Calculated properties

Q: What does r2SCAN meta-GGA give for Ni7Ru [P-6m2]?
A: The magnetic moment is 0.81 μB per atom.

Q: What does HSE03 give for the (11-20) PbRuTeO6 surface [P312] (5.3 Å thick film)?
A: The magnetic moment is 0.00 μB per atom.

Task: estimate the optPBE-vdW result for the (100) CaMnF6 surface [C2/m] (11.7 Å thick film).
Answer: magnetic moment 0.38 μB per atom

Task: estimate the r2SCAN+D3(BJ) result for a two-dimensional structure of HfVS2Se2 [Pm] (number of layers: 1).
Answer: magnetic moment 0.18 μB per atom

Q: What does DFT (PBEsol) give for Y2CoZn [P4/mmm]?
A: The magnetic moment is 0.11 μB per atom.

Q: What does r2SCAN meta-GGA give for Fe5O8 [C2/m]?
A: The magnetic moment is 1.38 μB per atom.

Q: What does r2SCAN meta-GGA give for the (100) Zn2Cr3O8 surface [C2/m] (4.7 Å thick film)?
A: The magnetic moment is 0.46 μB per atom.

Q: What does BLYP give for the (100) Ni3Fe surface [P4/nmm] (7.3 Å thick film)?
A: The magnetic moment is 1.17 μB per atom.

Q: What does DFT (PBEsol) give for VFePt2 [Pmmn] (remark: doubtful)?
A: The magnetic moment is 0.47 μB per atom.

Q: What does DFT (PBEsol) give for MnSn4Te2Se3 [Cm]?
A: The magnetic moment is 0.50 μB per atom.

Q: What does DFT (PBEsol) give for TlFeBr4 [Pnna] (remark: not the ground state)?
A: The magnetic moment is 0.83 μB per atom.

Task: estimate the BEEF-vdW result for the (101) MnAu4Ag surface [P4/mmm] (6.3 Å thick film) (remark: not the ground state).
Answer: magnetic moment 0.73 μB per atom